{"compound": "TiGe", "space_group": "P6_3/mmc, no. 194", "method": "PBEsol+DMFT", "largest screened d-shell local moment in the paramagnetic phase [Bohr magnetons]": 0.088, "max. instantaneous d moment [Bohr magnetons]": 1.560, "quasiparticle mass enhancement": 1.139}
{"compound": "MnIrPtAu", "space_group": "Pmmm, no. 47", "method": "PBEsol+DMFT", "remark": "not the ground state", "largest screened d-shell local moment in the paramagnetic phase [Bohr magnetons]": 3.837, "max. instantaneous d moment [Bohr magnetons]": 3.959}
{"compound": "Al2MoVN4", "space_group": "P3m1", "method": "PBEsol+DMFT", "largest screened d-shell local moment in the paramagnetic phase [Bohr magnetons]": 0.455, "max. instantaneous d moment [Bohr magnetons]": 1.826, "quasiparticle mass enhancement": 1.462}
{"compound": "Sc6NiRu2Ir3", "space_group": "C2/m, no. 12", "method": "PBEsol+DMFT", "largest screened d-shell local moment in the paramagnetic phase [Bohr magnetons]": 0.049, "max. instantaneous d moment [Bohr magnetons]": 1.417, "quasiparticle mass enhancement": 1.066}
{"compound": "Ti3Al", "space_group": "I4/mmm, no. 139", "system": "cell parameters taken from Ti3In", "method": "PBEsol+DMFT", "largest screened d-shell local moment in the paramagnetic phase [Bohr magnetons]": 0.247, "max. instantaneous d moment [Bohr magnetons]": 1.680, "quasiparticle mass enhancement": 1.251}
{"compound": "WRu2Pt", "space_group": "P4/mmm, no. 123", "method": "PBEsol+DMFT", "largest screened d-shell local moment in the paramagnetic phase [Bohr magnetons]": 0.062, "max. instantaneous d moment [Bohr magnetons]": 1.530, "quasiparticle mass enhancement": 1.125}
{"compound": "D022 VAl3", "method": "PBEsol+DMFT", "largest screened d-shell local moment in the paramagnetic phase [Bohr magnetons]": 0.199, "max. instantaneous d moment [Bohr magnetons]": 1.847, "quasiparticle mass enhancement": 1.257}
{"compound": "MnHfF6", "space_group": "R-3", "method": "PBEsol+DMFT", "largest screened d-shell local moment in the paramagnetic phase [Bohr magnetons]": 4.915, "max. instantaneous d moment [Bohr magnetons]": 4.923}